DFT results

According to DFT-r2SCAN, LuLi4Ag (space group P6/mmm) (remark: doubtful: the cell and its end members may not have kept one structure) has a formation energy referenced to the C2/m phases of LuAg5 and LuLi5 of -47.76 meV per atom.